DFT results

Compound; Space group; System; Method; Remark; Result
HgZn₂Sn₂Te₅; Imm2; -; GGA-PBEsol; -; lowest zone-centre optic mode frequency (negative when imaginary) -76.05 cm^-1
InGa₅P₃As₃; P3m1; -; HSE; doubtful: it includes the strain energy of another functional's geometry; E_f -0.4 eV atom⁻¹
SrMgZnGa₂; I4̄m2; +0.75% biaxial strain in the (110) plane; GGA-PBEsol; without LO-TO splitting; highest-frequency Γ mode without LO–TO splitting 245 cm^-1
NbPd; Pmma; -; GGA-PBEsol; -; "crystallographic density Dx 10.48 g/cc; ⟨dNN⟩ 2.774 Å; lattice parameter along the a axis 4.553 Å; b-axis length 2.777 Å; cell parameter along the c axis 4.998 Å; average Nb-site bond length (12 nearest neighbors) 2.822 Å"
HfB; Cmcm; on the lattice of NbB; r²SCAN; -; "total EPC strength λ 0.398; average distance an electron travels between collisions at 300 K 6.289 nm"
In5P2As3; R3m; -; r²SCAN; without LO-TO splitting; highest-frequency Γ mode without LO–TO splitting 325 cm^-1
Sr₂Mg₂SiGe; P4mm; -; PET-OMAD-S (machine-learned potential); -; "elastic tensor component C44 30.63 GPa; polycrystalline Poisson's ratio ν (Hill average) 0.191; polycrystalline P-wave velocity 4.862 km/s; transverse elastic wave velocity in the polycrystal 3.004 km/s; ΘD (elastic) 336.1 K"
TiZnNi₆; Cmmm; on the lattice of ZrTiNi6; r²SCAN; -; total magnetic moment per atom 0.2 Bohr magnetons per atom
Al₃BN₂P₂; P3m1; -; MACE-MPA-0 (machine-learned potential); without LO-TO splitting; highest-frequency Γ mode without LO–TO splitting 664 cm^-1
SnTaNbO₆; Cm; -0.5% biaxial strain in the (001) plane; GGA-PBEsol; without LO-TO splitting; highest-frequency Γ mode without LO–TO splitting 808 cm^-1
HgZnSTe; I2₁2₁2₁; -; r²SCAN; -; mean atomic volume 27 A^3/atom
LiNbO3-type ZnSnO₃; R3c; +1.5% uniaxial strain along [1-100]; PET-MAD-S 1.6 (machine-learned potential); -; "strain-induced change in total energy 1.839 meV atom⁻¹; applied uniaxial stress (σ > 0 for tension) 3.488 GPa"